Computed values

| compound | space group | system | functional | remark | result |
|---|---|---|---|---|---|
| In₈N₅As₃ | P3m1 | neutral missing In atom (site 7 of 8), 48-atom cell | DFT-PBEsol | doubtful | DOS within ~0.4 eV of E_F 0.167 states/eV per atom |
| A15 PdV₃ | - | Zn-on-vanadium substitution, 8.33% Zn | MVS | - | DOS within ~0.4 eV of E_F 1.028 states/eV per atom |
| Zr4GaB | P4/mcc | - | WC | - | DOS within ~0.4 eV of E_F 1.101 states/eV per atom |
| Ge₂Si₅C₅Sn₂ | R3m | In-on-Ge substitution (site 2 of 2), 1 in 6 | hybrid DFT (HSE06) | - | DOS within ~0.4 eV of E_F 0.132 states/eV per atom |
| Pt₂LaMgCa | F222 | - | DFT (r2SCAN) | - | DOS within ~0.4 eV of E_F 0.523 states/eV per atom; mixing enthalpy with respect to I4/mmm Mg₂LaPt₂ and I4/mmm Ca₂LaPt₂ 12.85 meV atom⁻¹ |
| Pd₂B | Pnnm | - | AM05 | - | DOS within ~0.4 eV of E_F 0.267 states/eV per atom |
| InZnTi₄O₂ | P6̄m2 | Pb-on-Ti substitution (site 1 of 2), 1 in 16 | hybrid DFT (HSE06) | - | DOS within ~0.4 eV of E_F 0.428 states/eV per atom |
| Cr₅B₆ | Cmmm | Ni-on-Cr substitution (site 2 of 3), 1 in 20 | rev-vdW-DF2 | - | DOS within ~0.4 eV of E_F 0.655 states/eV per atom |
| Nb3WS8 | Cm | - | hybrid DFT (HSE06) | - | DOS within ~0.4 eV of E_F 0.474 states/eV per atom |
| Y₃N₂ | R3̄m | - | DFT-PBEsol | - | DOS within ~0.4 eV of E_F 0.597 states/eV per atom |
| Al₂Ti₅N₃ | R3̄m | neutral missing Ti atom (site 1 of 3), 40-atom cell | DFT-PBEsol | - | DOS within ~0.4 eV of E_F 0.442 states/eV per atom |
| Zr₄AsSe₅ | C2/m | - | DFT-PBEsol | - | DOS within ~0.4 eV of E_F 0.386 states/eV per atom |
| TaEuBa₂O₆ | I4/m | - | DFT-PBEsol | - | DOS within ~0.4 eV of E_F 0.664 states/eV per atom; spin polarisation in the vicinity of the Fermi level 100 %; maximum spin magnetic moment on a single atom 6.007 Bohr magnetons |
| HfSc₂S₄ | Cmmm | neutral missing S atom (4-fold site), 28-atom cell | v2-sregTM | - | DOS within ~0.4 eV of E_F 0.439 states/eV per atom |
| Y5Sb3 | P63/mcm | - | hybrid DFT (HSE06) | - | DOS within ~0.4 eV of E_F 0.612 states/eV per atom |
| In₂Pd | I4/mcm | - | hybrid DFT (HSE06) | - | DOS within ~0.4 eV of E_F 0.344 states/eV per atom |
| TaRuPd2 | P4/mmm | Mn substituting for Ru, 1 in 8 | hybrid DFT (HSE06) | - | DOS within ~0.4 eV of E_F 0.356 states/eV per atom; spin polarisation in the vicinity of the Fermi level -22.19 %; net spin magnetic moment per cell 5.713 Bohr magnetons; maximum spin magnetic moment on a single atom 4.252 Bohr magnetons |
| ZnRhHfSc | F4̄3m | Ag-on-Rh substitution, 1 in 8 | DFT (r2SCAN) | - | DOS within ~0.4 eV of E_F 0.627 states/eV per atom |
| Y2NiPd7P4 | C2 | middle pair | DFT-PBEsol | - | DOS within ~0.4 eV of E_F 0.441 states/eV per atom; pair binding energy (negative = bound) 0.084 eV |
| Sn₄Si₄CGe₇ | Pm | neutral missing Si atom (site 3 of 4), 32-atom cell | DFT (r2SCAN) | - | DOS within ~0.4 eV of E_F 0.196 states/eV per atom |
| Ni₃AgY₂Ge₄ | C222 | Hf-on-Y substitution, 1 in 6 | DFT (r2SCAN) | - | DOS within ~0.4 eV of E_F 0.427 states/eV per atom |
| inverse Heusler CoMn₂Sb | - | - | BEEF-vdW | - | DOS within ~0.4 eV of E_F 0.818 states/eV per atom; spin polarisation in the vicinity of the Fermi level 75.95 %; maximum spin magnetic moment on a single atom 3.097 Bohr magnetons |
| B2 InRh | - | - | TPSS | - | DOS within ~0.4 eV of E_F 0.503 states/eV per atom |
| Zr₇C₃N₄ | C2/m | - | hybrid DFT (HSE06) | - | DOS within ~0.4 eV of E_F 0.217 states/eV per atom |